Ni<sub>2</sub>CuTe<sub>4</sub>S<sub>2</sub> in Cm / r2SCAN+D3(BJ) (remark: doubtful: the cell and its end members may not have kept one structure) / energy of mixing from Ni2CuTe6 and Ni2CuS6 in the C2/m structure 29.69 meV/atom